When Pt substituting for Au in B11 TiAu (space group P4/nmm) (1 in 16) is calculated with PET-MAD-S 1.6 (machine-learned potential), the substitution energy is -0.78 eV. When Zr_Hf (14-fold site) in Hf3Ru4Al (space group R-3m, No. 166) (site fraction 1/12) is calculated with DFT (r2SCAN), the substitution energy is 0.24 eV. When Sn_Ta in TaNb2Ge6 (space group C222, No. 21) (site fraction 1/4) is calculated with hybrid DFT (HSE06), the substitution energy is 4.48 eV. We ran PET-MAD-S 1.6 (machine-learned potential) on Ga_As in Y4SbAsSe2 (space group P2/m, No. 10) (site fraction 1/4) and found that its substitution energy is 2.02 eV. We ran r²SCAN+D3(BJ) on Ti_Al in RuAl2 (space group I4/mmm, No. 139) (site fraction 1/18) and found that its substitution energy is 0.62 eV. We ran DFT (r2SCAN) on Ir_Co in CoPt3 (space group I4/mmm, No. 139) (site fraction 1/8) and found that its substitution energy is 0.52 eV. We ran hybrid DFT (HSE06) on Sn_Al in B20 PdAl (site fraction 1/16) (remark: doubtful) and found that its substitution energy is 0.92 eV. When In_Zn (next to 6 Pd and 8 Zn) in Pd2Zn3 (space group R-3m, No. 166) (site fraction 1/21) is calculated with DFT (PBEsol), the substitution energy is 0.26 eV.